Compound; Symmetry; System; Theory; Result
Sc5Ga2Sb; Cmcm; (001) surface; r²SCAN+rVV10; work function 2.99 eV
BaVN2; P4/nmm; -; DFT-r2SCAN; "shear modulus 41 GPa; Young's modulus 108 GPa"
CaZr(BO3)2; R-3; -; DFT-HSE06; calculated band gap 6.29 eV
La2Ni12P7 (21-31) surface; P-6; ISPIN = 1; DFT-r2SCAN; surface energy 1.30 J/m²